First-principles data

WC predicts that GaNbTa (Fmm2) (remark: doubtful: it includes the strain energy of another functional's geometry) has a formation energy referenced to the I4/mmm phases of Nb2Ga and Ta2Ga of -0.381 meV atom⁻¹.